{"compound": "bare (101̄0) facet of hexagonal wurtzite ZnO", "system": "surface Zn atom (bonded to 3 O, and to N of the adsorbate; 0.1 Å below the adsorbate-free surface's top heavy atom) beside the adsorbed product of the step SiH(NMe2)3 → SiH(NMe2)2* + NMe2*, θ = 0.75 nm⁻²", "method": "PBEsol ΔSCF on r²SCAN+rVV10 geometries", "remark": "its lab check passed, but had no case like this; the product may have lower forms", "Zn 2p3/2 chemical shift referenced to the substrate's own Zn 2p3/2 line [eV]": 1.02}